chalcopyrite CuAlSe2, Ni-for-Al substitution, 1 in every 10 substituted | r2SCAN | lattice constant a 5.581 Å | lattice constant c 11.04 Å | mean distance from the doped site to its 4 nearest neighbours 2.358 Å | change in volume per atom -0.502 %
trigonal Ge2Si in #164, (10-10) face, slab thickness 10.3 Å, H-passivated | HSE06 | electron affinity 3.25 eV
Li2TeCl6 in P-31m | TPSS | calculated widest gap near the Fermi level 2.794 eV | calculated gap between filled and empty levels 2.794 eV
tetragonal ordered In0.5Ga0.5Ag3 in #123 | PBEsol | volume 17.1 Å³ per atom
trigonal Zr2Ni3CuGa2 in #156, (11-20) face, 4.1 Å slab | r2SCAN | mean distance to the nearest neighbour 2.450 Å | distance between the film's outermost nuclei 2.350 Å | shortest distance between two atoms 2.395 Å
WN in Pm-3m, (110) surface, 3.9 Å film | r²SCAN+SOC | surface energy 3.88 J/m²
orthorhombic ZrPtGe in #62, (001) face, 7.7 Å slab | LDA (remark: doubtful) | work function 4.25 eV
tetragonal Cs2PtHgBr6 in #139, (100) face, 11.7 Å slab | r2SCAN | ionization potential 5.85 eV
orthorhombic Hf4CN in #65, (010) face, 3.8 Å slab | r2SCAN | density of states within about 0.2 eV of the Fermi level 0.907 states/eV per atom
monoclinic CdSnZnO3 in #11 | r2SCAN | energy of formation -1.35 eV per atom
trigonal Mg6PtAg2 in #164, (10-10) face, 16.2 Å slab | HISS (remark: doubtful: the cells may differ in a second way, such as a distortion that only some of them made, so their differences needn't come from the stated change) | work function 3.62 eV
tetragonal MgBeSn2P4 in #82, In-for-Mg substitution, 1 in every 4 substituted | HSE06 (remark: doubtful: it includes the strain energy of another functional's geometry) | substitution energy 1.67 eV
monoclinic Rb4Au2O in #12, neutral Au vacancy, 35-atom supercell, referenced to the pure elements | MS-PBEl (remark: doubtful: it includes the strain energy of another functional's geometry) | defect formation energy 0.51 eV
orthorhombic Mg3RhGa2 in #71, (001) face, 7.7 Å slab | BEEF-vdW (remark: doubtful: it includes the strain energy of another functional's geometry) | surface energy 0.75 J/m²
W3MoC4, (100) film, about 7 Å thick ({11-20} on the underlying hexagonal axes), with Cr for the outermost Mo | HSE06 | net moment 0.13 μB per atom
rhombohedral Ge2ZrTiO6 in #160, Ga-for-Ge substitution (site 2 of 2), 1 in every 6 substituted | LDA (remark: doubtful: the moment doesn't fit the electron count, so bands are partly filled on this k-mesh) | net spin moment of the cell 0.876 μB | largest spin moment on one atom 0.338 μB